DFT results

- Ir(cod)Cp adsorbed on Ir(211) precovered with 7.7 NH per nm², 1.82 nm² cell, cod: 1,5-cyclooctadiene: rev-vdW-DF2 minimum Ir-Ir bond length between adsorbate and surface 2.64 Å, smallest bond length between C of the adsorbate and Ir of the surface 2.11 Å, longest intra-adsorbate Ir-C bond length 2.23 Å, longest intra-adsorbate C-C bond length 1.55 Å